DFT results

According to DFT-PBEsol, a CoNi4Pt4(100) slab [I4/mmm] (4.0 Å thick film) has a near-Fermi-level density of states (DOS, window half-width ≈ 0.2 eV) of 1.687 states/eV per atom, a spin polarization near EF of -70.94 % and a maximum site-projected spin moment of 2.061 μB.

According to DFT-PBEsol, TaNbN [P-3m1] (remark: without LO-TO splitting) has a maximum zone-center phonon frequency (no LO-TO splitting) of 579 cm^-1.

At the DFT-PBEsol level, a thin (001)-oriented layer of FeAs (iron arsenide) (~9 Å thick, outermost As replaced by P) shows a total magnetic moment per atom of 0.4 μ_B/atom.

According to DFT-PBEsol, Cu3O4Sr [Cmmm] has a computed band gap of 0.0 eV.

At the mBEEF level, a neutral vacant N site (VN) in NbN (niobium nitride) [P-62m] (supercell of 36 atoms, under nitrogen-rich conditions) (remark: doubtful: it includes the strain energy of another functional's geometry) shows a ΔEf of 3.4 eV.

At the DFT-r2SCAN level, the (10-10) surface plane of Cu5Si (pentacopper silicide) [P-62m] (11.4 Å thick film) shows a surface energy of 1.6 J m⁻².

At the PET-MAD-S 1.6 (machine-learned potential) level, Si4VW [P4/mmm] (remark: without LO-TO splitting) shows a maximum zone-center phonon frequency (no LO-TO splitting) of 449 cm^-1.

At the PBEsol+DMFT level, a BaDy2NiO5(100) slab [Immm] (7.5 Å thick film) shows a largest local d moment surviving at long times in the paramagnet of 1.880 μB and a max. instantaneous d moment of 1.917 μB.

At the DFT-HSE06 level, a thin (0001)-oriented layer of Co5Ru2 (~14 Å slab cut parallel to {111} of the cubic parent structure, with Cu occupying the outermost Ru sites) shows a near-Fermi-level density of states (DOS, window half-width ≈ 0.2 eV) of 0.307 states/eV per atom, a spin polarization near EF of -27.53 % and a maximum site-projected spin moment of 2.049 μB.

At the DFT-PBEsol level, S3SnSr2 [C2/c] shows a unit-cell parameter a of 13.24 Å, a cell length b of 5.953 Å, a cell length c of 8.356 Å, a crystallographic density Dx of 4.144 g/cc, a mean distance to the closest neighbouring atom of 2.853 Å and a cell angle beta (conventional cell) of 108.4 °.

At the BLYP level, a neutral vacant Ga site (VGa) in GaIn2N3 [C222_1] (24 atoms/cell) shows a net magnetic moment of the simulation cell (spin only) of 2.957 μB and a maximum site-projected spin moment of 0.509 μB.

At the DFT-r2SCAN level, YMnPdSi2 [I-4m2] shows a near-Fermi-level density of states (DOS, window half-width ≈ 0.2 eV) of 0.533 states/eV per atom.